Simulation summary

Calculations on Au5PtY4Ca2 (I4/mmm) with optB88-vdW (remark: doubtful: it includes the strain energy of another functional's geometry) yield a ΔH_mix relative to CaY2Au3 (P4/mmm) and CaY2Pt3 (P4/mmm) of -4.478 meV/atom.